Computed values

[r2SCAN+rVV10] C₁₄H₁₂ClNO₂S (space group P1̄): N 2p electron count per atom (filled states) = 3.6, mean energy of the filled nitrogen 2p states measured from the valence band edge = -6.65 eV, S 3p electron count per atom (filled states) = 3.9, mean energy of the filled sulfur 3p states measured from the valence band edge = -3.10 eV, Cl 3p electron count per atom (filled states) = 5.1, mean energy of the filled chlorine 3p states measured from the valence band edge = -3.53 eV
[r2SCAN] LaCo2Si4 (space group Pnma): unscreened intraband plasma energy = 2.49 eV, lowest bare plasma energy over all polarisations = 1.36 eV, energy of the lowest-lying plasmon = 16.49 eV, fraction of incident sunlight absorbed by an opaque specimen = 49 %, visible transmittance T_vis at a film thickness of 10 nm = 20 %, width of the hyperbolic frequency range = 0.00 eV